r2SCAN run on cubic Rh (#225), Al_Rh + H_i defect complex, 108-site supercell, pair separation 3.30 Å, 3 common host neighbors, H coordinated by 6 Rh finished: change in total relaxation volume on association of the two defects = -0.1 Å3, max. displacement of a matrix atom = 0.04 Å, net Bader charge of aluminum = 2.06 e, shortest aluminum-rhodium distance = 2.68 Å, off-center displacement of Al = 0.01 Å, net Bader charge of hydrogen = -0.08 e
r2SCAN run on hexagonal Ru (#194), Al-F complex (substitutional Al and off-center substitutional F on two Ru sites), 96-site supercell, pair separation 3.60 Å, lattice-site separation 4.27 Å, 3 common host neighbors, F coordinated by 3 Ru finished: change in total relaxation volume on association of the two defects = -0.2 Å3, max. displacement of a matrix atom = 0.05 Å, net Bader charge of aluminum = 1.99 e, shortest aluminum-ruthenium distance = 2.65 Å, off-center displacement of Al = 0.02 Å, net Bader charge of fluorine = -0.67 e